Simulation summary

Within optB88-vdW//rev-vdW-DF2, CH₂CHCCH₂O* + O* → CHCHCCH₂O* + OH* on Ru(101̄1) (remark: not checked against measurements) is found to have a reaction energy (each species adsorbed separately) of 0.33 eV.

Within RPBE//rev-vdW-DF2, the elementary step CH₃I* → CH₃* + I* on the Al-terminated (110) surface of γ-TiAl (remark: not checked against measurements) is found to have a reaction energy (each species adsorbed separately) of -1.08 eV.

Within HSE06-D3(BJ)//r2SCAN+rVV10, the reaction [C6H4N3]* + Mo(CO)6 → [C6H4N3]Mo(CO)5* + CO at a full inhibitor layer of benzotriazole (bound by benzotriazole + OH* → C6H4N3* + H2O; 2.1 per nm²) on amorphous SiO2 with 4.1 OH per nm² (1.45 nm² cell) (remark: not checked against measurements; one patch of a glass that a learned potential made; the slab has a lower form) is found to have a reaction energy (from the separated reactants to the adsorbed products) of -0.13 eV and a reaction energy (from the separated reactants to the separated products) of 0.07 eV.

Within rev-vdW-DF2, the dissociation of adsorbed CH₃CH₂I into adsorbed CH₂CH₂I and H on W(110) (remark: not checked against measurements) is found to have a reaction energy (each species adsorbed separately) of -0.56 eV.

Within r2SCAN+rVV10//rev-vdW-DF2, the CHCC_ad → CHC_ad + C_ad step on the Si-terminated PtSi(011) slab (bulk cell with b < a < c) (remark: not checked against measurements) is found to have a reaction energy (each species adsorbed separately) of 1.37 eV.

the dissociation of adsorbed CH₂NH into adsorbed CH₂N and H on Cu(111) was studied in rev-vdW-DF2 (remark: not checked against measurements), where its reaction energy (each species adsorbed separately) equals 0.21 eV.

The reaction Ti-O + NH3 → Ti-NH2 + H-O of one molecule with one Ti-O bond in TiO₂ (amorphous) (at one 1.92 Å bond picked for a low transition state, with the attacked Ti bonded to 5 O, and the leaving O to 3 Ti at angles of 105° and 114° to the bond) was studied in r2SCAN+rVV10 (remark: this method missed its lab check on reaction energies; a learned potential made the glass; other bonds change too; the search is unsure in glasses with a metal; the attacked bond doesn't fully break), where its reaction energy (from the free gas and the empty glass, negative if favourable) equals 0.05 eV.

The reaction Mg-O + H2O → Mg-OH + H-O of one molecule with one Mg-O bond in CaMgSi₂O₆ (amorphous) (at one 2.02 Å bond picked for a low transition state and for a low product, with the attacked Mg bonded to 5 O, and the leaving O to 1 Si, 1 Mg and 1 Ca at angles of 88° and 118° to the bond) was studied in PBE0-D3(BJ) on r2SCAN+rVV10 geometries (remark: the same calculation in r2SCAN+rVV10 missed its lab check on reaction energies; a learned potential made the glass; other bonds change too; the search is unsure in glasses with a metal; the attacked bond doesn't fully break; includes a lasting rearrangement of the glass), where its reaction energy (from the free gas and the empty glass, negative if favourable) equals -1.12 eV.

Within HSE06-D3(BJ)//r2SCAN+rVV10, the reaction O-H* + Hf(MeCp)2Me(OMe) → O-Hf(MeCp)2(OMe)* + CH4 (Hf(MeCp)2Me(OMe) = methoxo(methyl)bis(methylcyclopentadienyl)hafnium) at a full inhibitor layer of acetylacetone (enol) (bound by Hacac + OH* → C5H7O2* + H2O; 3.3 per nm²) on amorphous HfO₂ film surface with an areal OH density of 6.7/nm² (1.19 nm² cell) (remark: not checked against measurements; a surface atom is drawn up, over an unknown barrier; one patch of a glass that a learned potential made) is found to have a reaction energy (from the separated reactants to the adsorbed products) of 0.17 eV.

Within rev-vdW-DF2, the elementary step *SiCl₃N(C(CH₃)(NCH₃))(CH₃) → *SiCl₂N(C(CH₃)(NCH₃))(CH₃) + *Cl over IrSi(011) (Si-terminated, cell with b < a < c) (remark: not checked against measurements; a lower, chelated state may have been missed) is found to have a reaction energy (each species adsorbed separately) of -2.03 eV.

cleavage of fluorine from surface-bound AlHF, with AlH and F both staying adsorbed, on RuAl(100) terminated by aluminum was studied in rev-vdW-DF2 (remark: this method puts whole depositions too far uphill), where its reaction energy (each species adsorbed separately) equals 0.29 eV.

Within RPBE//rev-vdW-DF2, the splitting of surface-bound MoOBr₃ into surface-bound MoOBr₂ and one bromine adatom on the molybdenum/silicon-terminated (110) face of tetragonal MoSi₂ (remark: this method puts whole depositions too far uphill) is found to have a reaction energy (each species adsorbed separately) of 0.14 eV.

Co(CO)₂* → Co(CO)* + CO* on Co/Si-terminated CoSi₂(110) was studied in optB88-vdW//rev-vdW-DF2 (remark: this method puts whole depositions too far uphill), where its reaction energy (each species adsorbed separately) equals -1.23 eV.

The etch step (*Ge)2SiF2 + F2(g) → (*Ge)SiF3 + *GeF (F2 breaking the Si-Ge back bond; once the site has reacted with 1 F2; Ge in place of three of the site's Si neighbours) on dimer-reconstructed Si(100)-(2×1) surface with each dimer atom capped by one F (1.18 nm² cell) was studied in r2SCAN+rVV10 (remark: not checked against measurements; a ligand bridges two atoms, which the equation doesn't show), where its reaction energy (from the separated reactants to the product) equals -7.04 eV.

The reaction AsH3(g) → AsH2* + H* (dissociative adsorption) at the two atoms of one dimer (bare Si and bare Si) on clean Si(001)-2×1, with one Sb atom just under the site (2.36 nm² cell) was studied in RPBE//r2SCAN+rVV10 (remark: not checked against measurements), where its reaction energy (from the separated reactants to the product) equals -1.62 eV and its reaction energy (from the separated reactants to the product, at the best site found) equals -1.83 eV.

Within RPBE//rev-vdW-DF2, the dissociation of adsorbed MoHOF₃ into adsorbed MoOF₃ and H on Mo(110) (remark: this method puts whole depositions too far uphill) is found to have a reaction energy (each species adsorbed separately) of -0.89 eV.